Crystal  Case  Theory  Remark  Result
bare NiSi (010) substrate (Pnma axes, b < a, c)  surface Ni atom (bonded to 4 Si, and to Cl of the adsorbate; 0.2 Å above the adsorbate-free surface's top heavy atom) beside reacted AlMe2Cl (split into CH3AlCl (on Ni and Si) and CH3 (on Si)), coverage 0.89 × 10¹⁴ cm⁻²  r²SCAN on r²SCAN+rVV10 geometries  the thin slab distorts; the surface is metastable, as it has a lower form; other products may be lower  Bader charge of Ni (ground state) -0.30 e; Bader charge of Ni (with the core hole, counting its charge) 0.06 e
bare NiAl(110) surface  surface Ni atom (bonded to 6 Al and 4 Ni, and to C of the adsorbate; 0.1 Å below the adsorbate-free surface's top heavy atom; one of 2 alike) beside intact adsorbed CH2, coverage 1.08 × 10¹⁴ cm⁻²  r²SCAN on r²SCAN+rVV10 geometries  -  Bader charge of Ni (ground state) -1.20 e; Bader charge of Ni (with the core hole, counting its charge) -0.50 e; range of the initial-state Ni 2p3/2 shifts over the like atoms (highest less lowest) 0.10 eV